Within PBEsol on HSE06 geometries, Hf on Zr's site next to interstitial O in monoclinic ZrO2 (P21/c) (charge -1, spin 1/2, about C1 symmetry, nucleus: Zr with 8 O at 2.06 to 2.37 Å, 2.35 Å from the atom with the most spin) (remark: this charge is never the stable one; the isotropic part is numerically unsure by about 3 MHz; the isotropic part lacks core polarization) is found to have a ⁹¹Zr Fermi contact term A_iso of 4.34 MHz.